* TiGeO₄ (F4̄3m, No. 216): PBEsol+DMFT long-time d-shell moment in the paramagnet (maximum over sites) 0.000 Bohr magnetons, maximum short-time (τ = 0) d-shell moment 1.206 Bohr magnetons
* TaCoCuAl (F4̄3m, No. 216): PBEsol+DMFT long-time d-shell moment in the paramagnet (maximum over sites) 0.163 Bohr magnetons, maximum short-time (τ = 0) d-shell moment 1.427 Bohr magnetons
* trimanganese silicide (Pm3̄n, No. 223), with the lattice vectors of Mo₃Si: PBEsol+DMFT long-time d-shell moment in the paramagnet (maximum over sites) 3.040 Bohr magnetons, maximum short-time (τ = 0) d-shell moment 3.343 Bohr magnetons
* Hf2PdTe6 (R-3): PBEsol+DMFT long-time d-shell moment in the paramagnet (maximum over sites) 0.040 Bohr magnetons, maximum short-time (τ = 0) d-shell moment 0.834 Bohr magnetons, quasiparticle mass renormalisation 1.015
* PdNiGe (P4/nmm, No. 129): PBEsol+DMFT long-time d-shell moment in the paramagnet (maximum over sites) 0.018 Bohr magnetons, maximum short-time (τ = 0) d-shell moment 0.970 Bohr magnetons, quasiparticle mass renormalisation 1.135
* HfMoN2 (P-6): PBEsol+DMFT long-time d-shell moment in the paramagnet (maximum over sites) 0.092 Bohr magnetons, maximum short-time (τ = 0) d-shell moment 1.739 Bohr magnetons, quasiparticle mass renormalisation 1.102
* nickel trialuminide (C2/m, No. 12), [100] axis strained uniaxially by -1%: PBEsol+DMFT long-time d-shell moment in the paramagnet (maximum over sites) 0.058 Bohr magnetons, maximum short-time (τ = 0) d-shell moment 0.969 Bohr magnetons, quasiparticle mass renormalisation 1.111
* Zr3TaNi2 (Fmm2): PBEsol+DMFT long-time d-shell moment in the paramagnet (maximum over sites) 0.036 Bohr magnetons, maximum short-time (τ = 0) d-shell moment 1.048 Bohr magnetons, quasiparticle mass renormalisation 1.044
* ScTi₂N₃ (P3̄m1, No. 164), with the lattice vectors of ScHf₂N₃: PBEsol+DMFT long-time d-shell moment in the paramagnet (maximum over sites) 0.111 Bohr magnetons, maximum short-time (τ = 0) d-shell moment 1.410 Bohr magnetons, quasiparticle mass renormalisation 1.215
* CoRh2Au (I-4m2): PBEsol+DMFT long-time d-shell moment in the paramagnet (maximum over sites) 1.581 Bohr magnetons, maximum short-time (τ = 0) d-shell moment 1.904 Bohr magnetons, quasiparticle mass renormalisation 2.886
* Ba2Mn2FeCoP4 (C222), at 3 GPa: PBEsol+DMFT long-time d-shell moment in the paramagnet (maximum over sites) 0.613 Bohr magnetons, maximum short-time (τ = 0) d-shell moment 2.026 Bohr magnetons, quasiparticle mass renormalisation 1.519
* La2FeSn (R3m): PBEsol+DMFT (remark: not the ground state) long-time d-shell moment in the paramagnet (maximum over sites) 2.122 Bohr magnetons, maximum short-time (τ = 0) d-shell moment 2.534 Bohr magnetons